Calculated properties

Q: What does HSE06 give for the (1 1 4) face of NdBi2O4Cl (P4/mmm) (outermost layer BiO2, subsurface NdCl, from the bulk band edges) (remark: 4f levels left out)?
A: The ionization energy is 6.13 eV.

Task: estimate the HSE06 result for Si on Al's site in CuAlCl4 (P-42c).
Answer: transition level above valence band (+1/-1) 2.27 eV and transition level below conduction band (+1/-1) 2.22 eV

Task: estimate the r2SCAN result for the (100) surface of NiPt5 (P4/mmm) (ending in half a plane of NiPt2 over 3 Pt).
Answer: moment within spheres of topmost atoms (Pt) 0.09 μB and moment within spheres of topmost atoms (Ni) 1.15 μB

Task: estimate the DD-RSH-CAM result for a substitutional yttrium impurity at the cadmium site (Y(Cd)) in AgCdInSe3 (Cm).
Answer: transition level above valence band (+1/0) 1.08 eV and transition level below conduction band (+1/0) 0.01 eV